Simulation summary

BiSbSe₃ in Cm
functional: r2SCAN meta-GGA
calculated smallest direct gap: 0.457 eV

BaSrHfTiO6 in Pmmm
functional: DFT (PBEsol)
longest distance from Ba to its first shell of neighbours: 2.873 Å

TaNbP2 in Pmm2, -0.5% uniaxial strain along [100]
functional: DFT-LDA
volume: 15 Å³ per atom

GeTe, ultrathin sheet, -0.5% equibiaxial in-plane strain
functional: DFT (PBEsol)
energy relative to the unstrained cell: 0.624 meV/atom
mean in-plane stress, positive in tension: -0.350 N/m

GaAlB2N4 in Cm, +2.4% biaxial strain in the (001) plane, other dimensions held
functional: DFT (PBEsol)
hole mass (harmonic mean over directions): 0.657 m_e
energy relative to the unstrained cell: 16.55 meV/atom
mean in-plane stress, positive in tension: 12.99 GPa

CsCl-type LiAu in Pm-3m
functional: DFT (PBEsol)
energy of formation: -0.5 eV per atom

RuPt in P4/mmm, +1.6% equibiaxial strain in (001), other strain components zero
functional: WC
density of states within about 0.2 eV of the Fermi level: 1.461 states/eV per atom
mean Fermi velocity: 4.478 10⁵ m/s
energy relative to the unstrained cell: 15.38 meV/atom
mean in-plane stress, positive in tension: 10.03 GPa

3R-WS₂ in R3m
functional: rVV10
elastic constant C33: 52.77 GPa
elastic constant C44: 14.47 GPa

In₅P₂As₃ in R3m
functional: GFN1-xTB (tight binding)
lowest optical phonon at the zone centre (negative if imaginary): 17.67 cm⁻¹

Zn2SSe in P3m1
functional: r2SCAN meta-GGA
energy of formation: -0.9 eV per atom

GaB2N3 in R32
functional: HSE06@PBE
calculated smallest direct gap: 2.040 eV

MgZn₇O₈ in Pm, uniaxial strain ∥ [010]: +1.6%, transverse dimensions constant
functional: DFT (PBE)
hole mass (harmonic mean over directions): 0.538 m_e
energy relative to the unstrained cell: 1.842 meV/atom
uniaxial stress, positive in tension: 2.968 GPa